Simulation summary

crystal	method	average phonon frequency of the Cu atoms [cm-1]	average phonon frequency of the Ga atoms [cm-1]	average phonon frequency of the Se atoms [cm-1]
chalcopyrite copper gallium diselenide	DFT (r2SCAN)	120	173	164